Computed values

Within optB88-vdW//rev-vdW-DF2, the reaction ring-C6* → chain-C6* on Ru(10-15) (chain-C6: a chain of bare carbon atoms, ring-C6: a ring of bare carbon atoms) (remark: not checked against measurements) is found to have a reaction energy (each species adsorbed separately) of -1.50 eV.
Within optB88-vdW//rev-vdW-DF2, the reaction Ni(CH₃CH(CH₃)NCHCHNC(CH₃)CH₃)* → Ni* + CH₃CH(CH₃)NCHCHNC(CH₃)CH₃* on Al/Ni-terminated NiAl(110) (remark: this method puts whole depositions too far uphill) is found to have a reaction energy (each species adsorbed separately) of 0.36 eV.
Within rev-vdW-DF2//r²SCAN+rVV10, the reaction Si (second layer) + Ge (top layer) → Si (top layer) + Ge (second layer) (direct exchange between the top two layers; the two bonded atoms swap places directly, with no adatom or vacancy to help) on clean Si(001)-2×1 terminated by a monolayer of Ge (A = 2.36 nm² per surface cell) (remark: not checked against measurements) is found to have a reaction energy of 0.37 eV and a reaction energy (to the product, at the best site found) of 0.20 eV.
The reaction [C2F3O2]* + Mo(CO)6 → [C2F3O2]Mo(CO)5* + CO at a full inhibitor layer of CF3COOH (bound by CF3COOH + OH* → C2O2F3* + H2O; 3.6 per nm²) on amorphous Al₂O₃ with 7.2×10¹⁴ OH/cm² (A = 1.11 nm² per cell) was studied in r²SCAN+rVV10 (remark: not checked against measurements; one patch of a glass that a learned potential made; the slab has a lower form), where its reaction energy (from the separated reactants to the adsorbed products) equals 0.50 eV.